rev-vdW-DF2 predicts that CH2CNC on the Co/Si-terminated (100) surface of CoSi has a shortest C-Co distance (adsorbate C, surface Co) of 1.79 Å, a shortest C-Si distance (adsorbate C, surface Si) of 1.92 Å, a largest C-N bond length inside the adsorbate of 1.41 Å, a d_C–C of the adsorbed species of 1.40 Å and a r(C–H) within the adsorbate of 1.09 Å. rev-vdW-DF2 predicts that CH3CH2CHC* on Co(0001) has a shortest C-Co distance (adsorbate C, surface Co) of 1.87 Å and a longest intra-adsorbate C-C bond length of 1.53 Å. rev-vdW-DF2 predicts that CCCCC on the Al/Co-terminated (110) surface of CoAl has a shortest C-Co distance (adsorbate C, surface Co) of 1.91 Å, a shortest C-Al distance (adsorbate C, surface Al) of 2.08 Å and a longest intra-adsorbate C-C bond length of 1.38 Å. r2SCAN+rVV10 predicts that CH2 on clean CoSi2(111) with a Si-Co-Si trilayer termination (coverage 0.91 per nm², intact) has a shortest adsorbate–surface C–Co distance of 2.08 Å, a shortest adsorbate–surface C–Si distance of 1.83 Å and a maximum adsorption-induced C–H bond length change of 0.010 Å.